compound  case  method  remark  a_iso(²⁷Al) [MHz]  ²⁷Al anisotropic hyperfine constant b (A∥ = a + 2b) [MHz]
w-aluminium nitride  vanadium incorporated on the Al sublattice, charge -1, spin 3/2, about C1 symmetry, nucleus: Al with 4 N at 1.84 to 1.91 Å, 3.14 Å from the atom with the most spin  r²SCAN on HSE06 geometries  the isotropic part lacks core polarization  6.25  0.47